Task: estimate the r2SCAN result for Sb substituting for Si at the (112)[1-10] symmetric tilt grain boundary in C11b MoSi2 (one solute atom per 0.82 nm²) (remark: not checked against measurements; the solute relaxes over 1 Å off that site).
Answer: E_seg,min (from a substitutional site in bulk MoSi2, negative if bound) -0.90 eV